Calculated properties

SrCaSi4 in I-4m2, spin-orbit: if heavy by anisotropic Eliashberg theory in r2SCAN => superconducting transition temperature from anisotropic Eliashberg theory in r2SCAN, including any correction for spin-orbit coupling 0.4 K